Computed values

At the DFT-PBEsol level, ordered In0.4Ga0.6P0.8Sb0.2 (space group Cm) (-1.2% axial strain in the [010] direction) shows a directional harmonic mean hole mass ⟨1/mh*⟩⁻¹ of 0.121 m₀, a strain-induced change in total energy of 1.147 meV atom⁻¹ and a σ (uniaxial, tension positive) of -1.247 GPa.
According to PBEsol+SOC, NiO (space group R-3m) (+1.5% axial strain in the [1-100] direction) (remark: doubtful) has a directional harmonic mean hole mass ⟨1/mh*⟩⁻¹ of 0.867 m₀. Experimentally, unstrained NiO (rocksalt, Fm-3m) has a hole mass of 6 m_e.
According to HSE06+D3, CAsF5N2OSe2 (space group P21/c) (remark: doubtful) has a directional harmonic mean hole mass ⟨1/mh*⟩⁻¹ of 8.318 m₀.
At the rSCAN level, Hg3Mg5S7Se (space group P3m1) (+2% biaxial strain in the (0001) plane) shows a directional harmonic mean hole mass ⟨1/mh*⟩⁻¹ of 0.425 m₀.
According to DFT-PBEsol, La2AgAuO4 (space group P-1) (+2% uniaxial strain along [010]) has a directional harmonic mean hole mass ⟨1/mh*⟩⁻¹ of 0.746 m₀, a strain-induced change in total energy of 1.732 meV atom⁻¹ and a σ (uniaxial, tension positive) of 1.638 GPa.
According to r²SCAN+D3(BJ), Si2H6Zn (space group P21/c) has a directional harmonic mean hole mass ⟨1/mh*⟩⁻¹ of 1.381 m₀.
According to DFT-PBEsol, Mg3MoN4 (space group Pmn21) (-0.75% (010) biaxial strain) (remark: doubtful) has a directional harmonic mean hole mass ⟨1/mh*⟩⁻¹ of 1.644 m₀.
According to DFT (LDA), SnCl3Br (space group Pmn21) (at 1 GPa) has a directional harmonic mean hole mass ⟨1/mh*⟩⁻¹ of 1.777 m₀.
At the vdW-DF-cx level, N (space group Immm) (remark: doubtful) shows a directional harmonic mean hole mass ⟨1/mh*⟩⁻¹ of 4.133 m₀.
At the GLLB-SC level, Pb2SiS4 (space group P21/m) (remark: doubtful) shows a directional harmonic mean hole mass ⟨1/mh*⟩⁻¹ of 0.696 m₀.
At the SCAN+rVV10 level, CuAl3As2Se2 (space group P-4m2) shows a directional harmonic mean hole mass ⟨1/mh*⟩⁻¹ of 0.465 m₀.
According to TPSS, Ba2YNbO6 (space group Fm-3m) (+2.4% biaxial strain in the (001) plane) (remark: doubtful) has a directional harmonic mean hole mass ⟨1/mh*⟩⁻¹ of 1.489 m₀.